diffusion of the pair of substitutional Sn and a vacancy on Si sites along the (131) twin boundary in C54 TiSi2, axes ordered a < b < c by r2SCAN (remark: not checked against measurements) → segregation energy from the same defect in bulk TiSi2 (negative if bound) -1.46 eV
diffusion of the interstitial O along the coincidence interface of C54 TiSi2(001) with Si-terminated 3C-SiC(111), surface unit cell ratio 3:7, rotation angle 10.7°, SiC strain 1.6% and 1%, axis convention a < b < c by PBEsol (remark: the same calculation in r2SCAN missed its lab check; an idealized interface) → segregation energy from the same defect in bulk TiSi2 (negative if bound) -2.21 eV
diffusion of the pair of substitutional S and a vacancy on Si sites along the coincidence interface of C54 TiSi2(001) with Ru(0001), matched at 1:3 surface cells, rotated by 29.9°, Ru strained by 2% and 1.4%, with a the shortest axis and c the longest by r2SCAN (remark: this method missed its lab check; an idealized interface) → segregation energy from the same defect in bulk TiSi2 (negative if bound) -0.31 eV